Compound & Space group & Method & Formation energy [eV/atom] & expt. \\
\hline
Ta$_3$AlO$_3$N$_4$ & Amm2, orthorhombic & r²SCAN & -1.95 & - \\
Sc$_3$Ag$_3$YNaSe$_8$ & R$\bar{3}$m, rhombohedral & r²SCAN & -1.42 & - \\
Y2W3O12 & P21/c & r²SCAN & -2.85 & Y2W3O12 (Pbcn): formation enthalpy -4740 kJ/mol \\
In$_4$S$_3$ & P4$_2$/m, tetragonal & r²SCAN & -0.55 & - \\